According to LC-ωPBE-D3(BJ)/SMD//B3LYP-D4 with no outer waters and a literature proton hydration energy, the acid dissociation [VO(OH)(H2O)4]²⁺ ⇌ [VO2(H2O)4]⁺ + H⁺ in water (remark: the same calculation in ωB97M-V/SMD missed its lab check; the method's mean absolute error on like measurements is 4.1 log units) has an acid dissociation constant (pKa) at 25 °C of -9.5. At the PBE0-D3(BJ)/SMD//B3LYP-D4 with no outer waters and a literature proton hydration energy level, the aqueous equilibrium [MoO2(H2O)4]²⁺ ⇌ [MoO2(OH)(H2O)3]⁺ + H⁺ (remark: the same calculation in ωB97M-V/SMD missed its lab check; the method's mean absolute error on like measurements is 4.1 log units) shows an acid dissociation constant (pKa) at 25 °C of -12.3. According to r2SCAN-D4/SMD//B3LYP-D4 with 12 explicit outer waters, the reaction [Ce(OH)(H2O)8]²⁺ ⇌ [Ce(OH)2(H2O)5]⁺ + 2 H2O + H⁺ in aqueous solution (remark: the same calculation in ωB97M-V/SMD missed its lab check; the method's mean absolute error on like measurements is 2.6 log units; Ce's f orbital was held fixed, which can move it by several kJ/mol) has an acid dissociation constant (pKa) at 25 °C of 5.6. According to LC-ωPBE-D3(BJ)/SMD//B3LYP-D4 with no outer waters and a literature proton hydration energy, the reaction [Si(C3H2O4)(OH)3]⁻ + H2O ⇌ [Si(C3H2O4)(OH)4]²⁻ + H⁺ in aqueous solution (ligand, in any protonation state: malonate) (remark: the same calculation in ωB97M-V/SMD missed its lab check; the method's mean absolute error on like measurements is 4.1 log units) has an acid dissociation constant (pKa) at 25 °C of 11.3. At the ωB97M-V/SMD//B3LYP-D4 with no outer waters and a literature proton hydration energy level, the aqueous equilibrium [WO2(C4H4O6)(OH)]⁻ + H2O ⇌ [WO2(C4H3O6)(OH)(H2O)]²⁻ + H⁺ (ligand, in any protonation state: L-tartrate) (remark: this method missed its lab check; the method's mean absolute error on like measurements is 4.1 log units) shows an acid dissociation constant (pKa) at 25 °C of 1.9 and a standard Gibbs free energy of reaction at 25 °C of 10.7 kJ/mol. At the ωB97M-V/SMD//B3LYP-D4 with no outer waters and a literature proton hydration energy level, the aqueous deprotonation reaction [Co(NO3)(H2O)5]⁺ → [Co(NO3)(OH)(H2O)4] + H⁺ (ligand, in any protonation state: nitrate) (remark: this method missed its lab check; the method's mean absolute error on like measurements is 4.1 log units) shows an acid dissociation constant (pKa) at 25 °C of 9.2 and a standard Gibbs free energy of reaction at 25 °C of 52.7 kJ/mol. At the ωB97M-V/C-PCM//B3LYP-D4 with no outer waters and a literature proton hydration energy level, the aqueous acid–base equilibrium [Ru(OH)4(H2O)2] ⇌ H⁺ + [Ru(OH)5(H2O)]⁻ (remark: the same calculation in ωB97M-V/SMD missed its lab check) shows an acid dissociation constant (pKa) at 25 °C of 7.7. At the ωB97M-V/SMD//B3LYP-D4 with no outer waters and a literature proton hydration energy level, the aqueous equilibrium C6H7NO6²⁻ ⇌ C6H6NO6³⁻ + H⁺ (ligand, in any protonation state: nitrilotriacetate) (remark: this method missed its lab check; the method's mean absolute error on like measurements is 3.0 log units) shows an acid dissociation constant (pKa) at 25 °C of 15.0 and a standard Gibbs free energy of reaction at 25 °C of 85.7 kJ/mol. At the r2SCAN-D4/SMD//B3LYP-D4 with no outer waters and a literature proton hydration energy level, the aqueous deprotonation with ligand loss [Cu(OH)(H2O)5]⁺ → [Cu(OH)2(H2O)3] + H2O + H⁺ (remark: the same calculation in ωB97M-V/SMD missed its lab check; the method's mean absolute error on like measurements is 4.0 log units) shows an acid dissociation constant (pKa) at 25 °C of 8.5. At the r2SCAN-D4/SMD//B3LYP-D4 with no outer waters and a literature proton hydration energy level, the aqueous equilibrium [Ag(C3H4N2)(H2O)2]⁺ ⇌ [Ag(C3H4N2)(OH)] + H2O + H⁺ (ligand, in any protonation state: imidazole) (remark: the same calculation in ωB97M-V/SMD missed its lab check; the method's mean absolute error on like measurements is 4.0 log units) shows an acid dissociation constant (pKa) at 25 °C of 8.0. According to r2SCAN-D4/SMD//B3LYP-D4 with no outer waters and a literature proton hydration energy, the conversion of [Hf(C3H2O4)(OH)2(H2O)3] to [Hf(C3H2O4)(OH)3(H2O)]⁻ in water by H⁺ dissociation coupled with H2O elimination (ligand, in any protonation state: malonate) (remark: the same calculation in ωB97M-V/SMD missed its lab check; the method's mean absolute error on like measurements is 4.0 log units) has an acid dissociation constant (pKa) at 25 °C of 2.2. At the ωB97M-V/SMD//B3LYP-D4 with no outer waters and a literature proton hydration energy level, the aqueous equilibrium [CoCl4(H2O)2]⁻ ⇌ [CoCl4(OH)]²⁻ + H2O + H⁺ (remark: this method missed its lab check; the method's mean absolute error on like measurements is 4.1 log units; a closed shell was kept, though an open one is lower; a structure keeps a stray imaginary mode) shows an acid dissociation constant (pKa) at 25 °C of 5.2 and a standard Gibbs free energy of reaction at 25 °C of 29.7 kJ/mol.